r2SCAN+rVV10 gives the ScB2(0001)/HfMo2(111) interface a work of separation of 8.36 J/m², a shortest film–substrate distance of 2.36 Å and a contact potential difference of 2.07 eV.
r2SCAN+rVV10 gives the ScSe(100)/NiO(100) interface (remark: this method failed a lab check: work of separation) a work of separation of 0.604 J/m².